Calculated properties

With PET-MAD-S 1.6 (machine-learned potential), we obtain for a neutral Zn vacancy (13-fold site) in BaLa2Zn3 (P4/mmm) (24-atom cell, from the pure elements) an E_f of 0.9 eV.

With mBEEF, we obtain for a neutral Co-on-Ni antisite in Ti2CoNiSi2 (Pmc21) (24-atom cell, from the pure elements) (remark: doubtful: it includes the strain energy of another functional's geometry) an E_f of 0.2 eV.